First-principles data

an O vacancy with added NH near the interface of amorphous HfO2 on amorphous In2O3, 2.0 Å into the amorphous HfO2 from interface 1; DFT (r2SCAN) (remark: one site in one model; the passivant doesn't stay bonded at the defect; includes a wider rearrangement of the stack; the same calculation in HSE06 missed its lab check); defect level (+4/+2) above EV of a-In2O3 0.99 eV; defect level (+2/0) above EV of a-In2O3 1.05 eV